amorphous Ga-Zn oxide (Ga:Zn = 5:1), Ga atom (bonded to 4 O at 1.84 to 1.89 Å), defect-free, quenched sample 4 by HSE06 on r2SCAN geometries (remark: such values missed their lab check; a learned potential made the glass) -> ⁷¹Ga quadrupolar coupling constant C_Q 12.7 MHz
gallium zinc oxide (amorphous, 2 Ga per 1 Zn), Ga atom (bonded to 4 O at 1.81 to 1.85 Å), pristine structure from quench run 3 by HSE06 on r2SCAN geometries (remark: such values missed their lab check; a learned potential made the glass; the sign means little, as η is near 1) -> ⁷¹Ga quadrupolar coupling constant C_Q 6.0 MHz
amorphous In-Ga-Zn oxide (In:Ga:Zn = 1:3:6), Ga atom (bonded to 4 O at 1.83 to 1.89 Å) (the 3rd highest in coupling of 3 such), defect-free, quenched sample 5 by HSE06 on r2SCAN geometries (remark: such values missed their lab check; a learned potential made the glass; the sign means little, as η is near 1) -> ⁷¹Ga quadrupolar coupling constant C_Q -16.5 MHz
amorphous In-Ga-Zn oxide (In:Ga:Zn = 2:3:1), Ga atom (with a share of the trapped electrons; neighbours O at 1.86, 1.88 and 1.89 Å; nearest metal Zn at 2.45 Å; 1.65 Å from the defect) at an O vacancy (charge 0; the missing O was bonded to 2 In, 1 Ga and 1 Zn; nearest metals Zn at 1.6 Å, Ga at 1.7 Å, In at 2.4 Å, In at 2.6 Å and In at 3.5 Å) by LAK on r2SCAN geometries (remark: such values missed their lab check; a learned potential made the glass; the sign means little, as η is near 1) -> ⁷¹Ga quadrupolar coupling constant C_Q -7.2 MHz, quadrupolar asymmetry parameter η_Q 0.81